DFT results

compound; space group; theory; result
alpha-tantalum; -; PW91; "density of states within about 0.2 eV of the Fermi level 1.313 states/eV per atom; mean Fermi velocity 6.122 10⁵ m/s"
SnPtS2Se2; Imm2; DFT (PBE); bulk modulus 38 GPa